formula  system  theory  remark  Si 2p core-level shift relative to the same atom in the defect-free structure [eV]
nitrided SiO₂ layer on (110)-oriented Si  Si atom (bonded to 3 Si at 2.35 to 2.37 Å; 0.0 Å from the defect's centre; 0.6 Å into the Si from the interface) at a Si dangling bond (backed by three Si, a centre of the Pb family) (charge -1; 0.6 Å into the Si from the interface) in a stack  r²SCAN ΔSCF on HSE06 geometries  atoms' shifts narrowly missed their lab check; one small model of the interface; the frozen core made Si's shifts 12% too large in test molecules  -1.54